When the point defect Sb_{N} in wurtzite AlN (space group P63mc, no. 186) (N↑ − N↓ equivalent to 0 μB at q = +6 and 1 μB at q = +5) is calculated with HSE06 (remark: one charge is never the lowest (negative U); an unsure charge correction; such values missed their lab check), the FWHM at 0 K of the luminescence from electron capture by a centre of charge +6 is 0.53 eV.
When the Lu_{Hf}–Lu_{Hf} pair in monoclinic HfO2 (space group P21/c, no. 14) (N↑ − N↓ equivalent to 1 μB at q = +1 and 0 μB at q = 0) is calculated with HISS (remark: the host itself traps this carrier about as well; this method missed its lab check), the (0/+1) donor level above the valence band is 0.99 eV and the (0/+1) donor level below the conduction band is 5.59 eV.
When an O atom (neighbours Ga at 1.80 Å (which has 4 O), In at 2.07 Å (6 O), Zn at 2.09 Å (5 O)) in amorphous In-Ga-Zn-O (In:Ga:Zn = 1:4:1) (quenched structure 7, no defects, broadening of 1 eV, energy axis shifted so the ZnO peak matches experiment) is calculated with r²SCAN with half a core hole (remark: not checked against measurements; a learned potential made the glass), the O K-edge XAS peak cross-section (1st of 5 peaks) is 0.87 Mb, the cross section at the 2nd of 5 maxima in the O K-edge NEXAFS is 0.98 Mb, the σ_peak (O K-edge XAS, peak 3 of 5) is 1.01 Mb, the maximum cross-section of the 4th of 5 peaks in the O K-edge absorption spectrum is 0.75 Mb and the maximum cross-section of the 5th of 5 peaks in the O K-edge absorption spectrum is 0.52 Mb.
We ran RPBE ΔSCF on r²SCAN+rVV10 geometries on a C atom (bonded to 2 H and C, and to Ru of the surface) of intact adsorbed (2,4-dimethylpentadienyl)(ethylcyclopentadienyl)ruthenium on clean RuAl(110) (adsorbed at a surface density of 1.00 × 10¹⁴ per cm²) (remark: its lab check passed, but had no case like this; partly dissociated, with a bond stretched by over 18%) and found that its EB(C 1s) (EF = 0, calibrated to one experimental line) is 283.90 eV.
When a gain peak (mostly the bend of CH bonded to two C and Ir) in the infrared difference spectrum (after less before, reacting groups only, field normal to the surface, 20 cm-1 line width) of the step Pt(MeCp)Me3 → Pt(MeCp)Me2* + Me* on pristine Ir(111) slab (cell area 1.0 nm²) is calculated with r²SCAN+rVV10 (remark: such values missed their lab check in r2SCAN+rVV10; other bonds also changed, which the equation doesn't show; the product may have lower forms), the harmonic frequency is 1279 1/cm.
When the reaction In(CH3)3(g) → In(CH3)2* + CH3* (dissociative adsorption) at neighbouring atoms of two dimers in one row (bare Si and bare Si) on 2×1-reconstructed Si(001), otherwise H-terminated (2.36 nm² surface cell) is calculated with HSE06-D3(BJ)//r²SCAN+rVV10 (remark: not checked against measurements), the E_rxn (product vs. separated reactants) is -3.43 eV.
When SiH2I2* → SiH2I* + I* over Si-terminated TaSi2(10-12) in the presence of 3.9 N(CH3)2 per nm² (surface cell area 1.53 nm²) is calculated with rev-vdW-DF2 (remark: this method missed its lab check on clean surfaces' barriers; an adsorbed state may be short-lived; it may split as it lands; the layer rearranges into a higher form than its reference, and a lower one may exist; only an estimate, as no saddle converged), the intrinsic activation energy of the surface step, from the adsorbed reactant is 0.78 eV.
We ran rev-vdW-DF2 on the reaction Co(tmeda)Cl* → CoCl* + tmeda* on Co/Si-terminated CoSi2(110) (tmeda: tetramethylethylenediamine) (remark: this method missed its lab check; DFT didn't follow the whole path) and found that its intrinsic activation energy of the surface step, from the adsorbed reactant is 0.85 eV.
When the Ge_{Y}–Hf_{Y} pair in bixbyite Y2O3 (q = -1, S = 1/2, 6-fold and 6-fold coordinated Y sites with mean O–Y distances of 2.28 and 2.28 Å, approximate C1 symmetry) is calculated with HSE06, the net spin magnetization summed over all Ge sites is 0.54 electrons, the net spin magnetization summed over all Hf sites is 0.00 electrons, the net spin magnetization summed over all O sites is 0.29 electrons and the net spin magnetization summed over all Y sites is 0.17 electrons.
When initially bare m-ZrO2(-111) after substitution of 6.8 O/nm² by 2 Br per O removed (1.33 nm² surface cell) is calculated with rev-vdW-DF2//r²SCAN+rVV10 (remark: a rebuilt layer, which a real surface needn't reach), the ΔE_vac vs. the unmodified surface (referenced to the potential deep in the slab) is 1.49 eV.
When the reaction Si-N + H2S → Si-SH + H-N of one molecule with one Si-N bond in amorphous SiOCN with 11% H (modelled as Si40O40N18C10H14) (at one 1.74 Å bond picked as typical, with the attacked Si bonded to 2 O and 2 N, and the leaving N to 3 Si at angles of 107° and 124° to the bond) is calculated with r²SCAN+rVV10 (remark: the glass is a bond-switching model), the zero-point vibrational energy correction for the pre-reactive complex with respect to the separated molecule and glass is 0.05 eV and the ΔZPE of reaction (vs. free molecule + bare glass) is 0.20 eV.
We ran optB88-vdW//rev-vdW-DF2 on CH2 on Ru(10-15) with 7.4 preadsorbed CH3 per nm² (surface cell area 1.35 nm²) (remark: the same calculation in rev-vdW-DF2 missed its lab check on clean surfaces) and found that its ΔE_form (ref. CH4(g) and H2(g)) is 0.99 eV and its ΔΔE_ads vs. clean surface (positive = weaker binding) is 0.53 eV.
We ran harmonic transition-state theory on r²SCAN+rVV10//rev-vdW-DF2 on the elementary step H2* → 2 H* on the Al-terminated (110) surface of Al3Ta bearing 2.9 preadsorbed I per nm² (surface cell area 1.4 nm²) (remark: the same calculation in rev-vdW-DF2 missed its lab check on clean surfaces' barriers; the saddle is mainly another motion than the bond's breaking) and found that its log10 kf(200 °C) in s⁻¹ is 2.9, its log10 kf(300 °C) in s⁻¹ is 4.2, its log10 kf(400 °C) in s⁻¹ is 5.1, its log10 of the reverse rate constant in s⁻¹ at 300 °C, per site at unit coverages is 0.3 and its log10 of the reactive sticking coefficient at 300 °C, neglecting site blocking by the layer is -7.6.
When gaseous ClOF (name: fluorooxochlorine) is calculated with binary-encounter-Bethe (BEB) theory on G0W0 levels//ωB97X-D3(BJ) (remark: this method missed its lab check), the maximum of the total ionization cross section σ_ion(E) for electron collisions is 5.74 Å².
When a Si dangling bond (backed by two O and one Si) with added Br near the interface of SiO2 on Si(001) (model 2) (0.9 Å into the amorphous SiO2 from interface 1) is calculated with r2SCAN (remark: one site in one model; shallow levels aren't counted; a lower structure may be missing; its depth differs with its charge), the stable charge state throughout the Si band gap is 0.00 e.
When Zr at the Σ19 (331) symmetric tilt boundary about the [1-10] axis in fcc Cu (solute on the Cu site 1.8 Å away from the interface plane, boundary area of 1.11 nm² per solute atom) is calculated with r2SCAN (remark: this method missed its lab check), the segregation energy from substitutional solution in bulk copper (negative when the solute is bound) is -0.37 eV.
When Si3H8* → SiH3SiH2* + SiH3* on Si-terminated NbSi2(10-12) with 7.8 CH3 nm⁻² preadsorbed (surface cell area 1.53 nm²) is calculated with rev-vdW-DF2 (remark: this method missed its lab check on clean surfaces' barriers; the surface itself rearranges; it may split as it lands; the saddle has no imaginary mode on a rigid slab; the layer rearranges into a higher form than its reference, and a lower one may exist; may include a further rebuilding of the surface; further bonds break past the saddle), the intrinsic activation energy of the surface step, from the adsorbed reactant is 1.09 eV.
We ran r²SCAN+rVV10 on cation-codoped polar orthorhombic Hf0.5Zr0.5O2 containing Ba (6.25% of cation sites) and Nb (12.5% of cation sites) (σ = 0, Hf13Zr13Nb4Ba2O64 SQS (one configuration), homogeneous P reversal through P4_2/nmc) and found that its mean displacement of the anion sublattice relative to the cation sublattice is 0.590 Å and its average dynamical charge per anion along the switching path is -1.93 e.
When an O vacancy near the interface of SiO2 on Si3N4 (model 2) (3.2 Å into the amorphous SiO2 from interface 1, at a site bonded to 2 Si, Fermi level at the VBM of amorphous Si3N4, against O2 molecules) is calculated with HISS (remark: one site in one model; not checked against measurements), the formation energy (q = +2) is 5.01 eV, the formation energy (q = +1) is 6.34 eV, the formation energy (q = 0) is 6.17 eV and the formation energy (q = -1) is 10.83 eV.
We ran HSE06 on the point defect Co_{Si} in zincblende Ge0.5Si0.5 (ordered approximant, zero net defect charge, unpaired electrons: 1) (remark: rough, as its electronic state depends on the k-points) and found that its nearest-neighbor Co–Ge distance is 2.38 Å, its bond-stretching force constant k between Co and its nearest Ge neighbor is 6.9 eV/Å², its Co–Ge distance (2nd to 4th nearest Ge atoms) is 2.40 Å and its k_stretch(Co–Ge) for the 2nd–4th closest Ge atoms to Co is 5.1 eV/Å².
When the reaction Ag* + Cl* + CO(g) → Ag vacancy + AgCl(CO)(g) at a top Ag atom (originally bonded to 4 Cl) on AgCl(100) (1.81 nm² surface cell) is calculated with r²SCAN+rVV10 (remark: not checked against measurements; the whole slab distorted, so it may not be the real surface), the ΔE_overall per atom removed is 1.59 eV.
We ran RPBE//r²SCAN+rVV10 on the ligand transfer F* + SiCl4 → Cl* + SiFCl3, which hands Cl to a top Al atom (originally bonded to 5 F; already with 1 Cl in place of as many F) on α-AlF3(01-12) at its fivefold site (1.92 nm² cell) (remark: not checked against measurements; other bonds change too) and found that its ΔE from separated reactants to adsorbed products, prior to desorption is 1.39 eV.
When adsorbed Ni(CO)4 on the silicon-terminated (111) surface of NiSi2 already bearing 2.6 N(CH3)2 per square nanometer (surface cell area 1.15 nm²) is calculated with RPBE//rev-vdW-DF2 (remark: the same calculation in rev-vdW-DF2 missed its lab check on clean surfaces; an adsorbed state may be short-lived), the Ead (negative = bound) is 0.48 eV and the ΔΔE_ads vs. clean surface (positive = weaker binding) is 0.28 eV.
When MgZnO2 (Pmc2₁) with 3.12% Nb on the Mg site, 6.6×10²⁰ Nb atoms/cm³ (non-SOC calculation, ordered alloy host at its undoped r2SCAN lattice constants, periodic neutral impurity array) is calculated with LAK on r²SCAN geometries (remark: not checked against measurements), the mean energy of the lowest Nb d majority-channel level in the conduction band above the VB edge is 2.91 eV, the E_min(Nb d, majority spin, CB) − E_VBM is 2.89 eV, the E_top(lowest majority-spin Nb d, CB) − E_VBM is 2.94 eV, the filling fraction of the lowest majority-spin Nb d level resonant with the conduction band is 100 % and the localization on Nb of the lowest majority-spin Nb d level in the CB is 80 %.